Simulation summary

formula	space group	system	functional	result	experiment
Gd3IrNi	C2/m, no. 12	-	PBE+U	net magnetic moment 4.4 μB/atom	-
WMoO6	P4/mmm, no. 123	P = 10 GPa	PET-MAD-S 1.6 (machine-learned potential)	volume 13 Å³/atom	-
rutile TiO2	-	(001) plane strained biaxially by +1.5%	HSEsol	calculated smallest direct gap 3.363 eV	unstrained TiO2 (rutile, P42/mnm): smallest direct gap 3.2 eV
SnHgSeTe	-	nanosheet, biaxial in-plane strain ε = +1.5%	WC	calculated band gap 0.3 eV	-